{"formula": "TiGe2O6", "sg": "C2/c", "case": "electrons", "xc": "HSE06 with spin–orbit coupling", "Seebeck coefficient at 900 K (doping 1e+18 per cm³) [μV/K]": -805, "Seebeck coefficient at 900 K (doping 1e+19 per cm³) [μV/K]": -606, "Seebeck coefficient at 900 K (doping 1e+20 per cm³) [μV/K]": -409, "Seebeck coefficient at 900 K (doping 1e+21 per cm³) [μV/K]": -217}
{"formula": "ZrCuSiAs-type LaZnAsO", "sg": "P4/nmm", "case": "electrons", "xc": "HSE06 with spin–orbit coupling", "Seebeck coefficient at 900 K (doping 1e+18 per cm³) [μV/K]": -500, "Seebeck coefficient at 900 K (doping 1e+19 per cm³) [μV/K]": -306, "Seebeck coefficient at 900 K (doping 1e+20 per cm³) [μV/K]": -141}
{"formula": "Sc2Se3", "sg": "Fddd, no. 70", "case": "free carriers (electrons)", "xc": "HSE06 with spin–orbit coupling", "Seebeck coefficient at 900 K (doping 1e+18 per cm³) [μV/K]": -647, "Seebeck coefficient at 900 K (doping 1e+19 per cm³) [μV/K]": -451, "Seebeck coefficient at 900 K (doping 1e+20 per cm³) [μV/K]": -256, "Seebeck coefficient at 900 K (doping 1e+21 per cm³) [μV/K]": -90}
{"formula": "BiO3Sr", "sg": "R-3c, no. 167", "case": "mobile holes (h⁺)", "xc": "r2SCAN with spin–orbit coupling", "remark": "The undoped crystal's own electrons and holes change the coefficient by 10 μV/K or more up to 10²¹ per cm³ at 300 K, up to 10²¹ at 600 K and up to 10²¹ at 900 K, and the second set's often at heavier doping and lower temperature too. Those values hang on the overlap, and on giving electrons and holes the same relaxation time. r2SCAN can close a real gap. HSE06 gives these bands no gap", "Seebeck coefficient at 900 K (doping 1e+18 per cm³) [μV/K]": 6, "Seebeck coefficient at 900 K (doping 1e+19 per cm³) [μV/K]": 6, "Seebeck coefficient at 900 K (doping 1e+20 per cm³) [μV/K]": 6, "Seebeck coefficient at 900 K (doping 1e+21 per cm³) [μV/K]": 5}
{"formula": "Ag3F7Si", "sg": "Cm, no. 8", "case": "mobile holes (h⁺)", "xc": "r2SCAN with spin–orbit coupling", "remark": "The undoped crystal's own electrons and holes change the coefficient by 10 μV/K or more up to 10¹⁸ per cm³ at 900 K, and the second set's often at heavier doping and lower temperature too. Those values hang on the gap, and on giving electrons and holes the same relaxation time. r2SCAN usually makes a gap too narrow. HSE06 gives these bands a gap of 2.96 eV; The holes are so heavy that they may hop rather than move in bands, which the calculation assumes", "Seebeck coefficient at 900 K (doping 1e+18 per cm³) [μV/K]": 825, "Seebeck coefficient at 900 K (doping 1e+19 per cm³) [μV/K]": 637, "Seebeck coefficient at 900 K (doping 1e+20 per cm³) [μV/K]": 439, "Seebeck coefficient at 900 K (doping 1e+21 per cm³) [μV/K]": 240}
{"formula": "Ge3S14Y6", "sg": "P3, no. 143", "case": "mobile holes (h⁺)", "xc": "r2SCAN with spin–orbit coupling", "remark": "The undoped crystal's own electrons and holes change the coefficient by 10 μV/K or more up to 10¹⁸ per cm³ at 900 K, and the second set's often at heavier doping and lower temperature too. Those values hang on the gap, and on giving electrons and holes the same relaxation time. r2SCAN usually makes a gap too narrow. HSE06 gives these bands a gap of 1.98 eV; The holes are so heavy that they may hop rather than move in bands, which the calculation assumes", "Seebeck coefficient at 900 K (doping 1e+18 per cm³) [μV/K]": 703, "Seebeck coefficient at 900 K (doping 1e+19 per cm³) [μV/K]": 544, "Seebeck coefficient at 900 K (doping 1e+20 per cm³) [μV/K]": 344, "Seebeck coefficient at 900 K (doping 1e+21 per cm³) [μV/K]": 127}
{"formula": "Mg(NO3)2·2H2O", "sg": "P2_1/c, no. 14", "case": "mobile holes (h⁺)", "xc": "HSE06 with spin–orbit coupling", "remark": "The holes are so heavy that they may hop rather than move in bands, which the calculation assumes", "Seebeck coefficient at 900 K (doping 1e+18 per cm³) [μV/K]": 870, "Seebeck coefficient at 900 K (doping 1e+19 per cm³) [μV/K]": 671, "Seebeck coefficient at 900 K (doping 1e+20 per cm³) [μV/K]": 473, "Seebeck coefficient at 900 K (doping 1e+21 per cm³) [μV/K]": 273}
{"formula": "MgO6TeTi", "sg": "P-31c, no. 163", "case": "mobile holes (h⁺)", "xc": "r2SCAN with spin–orbit coupling", "remark": "The holes are so heavy that they may hop rather than move in bands, which the calculation assumes", "Seebeck coefficient at 900 K (doping 1e+18 per cm³) [μV/K]": 900, "Seebeck coefficient at 900 K (doping 1e+19 per cm³) [μV/K]": 702, "Seebeck coefficient at 900 K (doping 1e+20 per cm³) [μV/K]": 503, "Seebeck coefficient at 900 K (doping 1e+21 per cm³) [μV/K]": 304}